Q: What does r2SCAN give for Co₃Si (space group P6₃/mmc)?
A: The shear modulus G is 78 GPa and the Young's modulus is 209 GPa.

Q: What does r2SCAN give for Fe₃CoO₆ (space group R-3)?
A: The mean atomic volume is 9.6 Å^3/atom.

Task: estimate the r2SCAN result for Ga₂U (space group P6/mmm).
Answer: calculated VBM–CBM gap 0.00 eV
As measured, Ga2U (P6/mmm) has a band gap of 0 eV (metallic, no gap).

Q: What does r2SCAN give for Zn₂Au₂Pt (space group I4/mmm) (no spin)?
A: The mean atomic volume is 15.4 Å^3/atom.